We ran r2SCAN on GeTe2F12 (Pnnm) and found that its Fröhlich polaron constant α of conduction electrons is 6.28, its hole–LO-phonon Fröhlich coupling α_h is 10.8 and its average ħω_LO is 39 meV.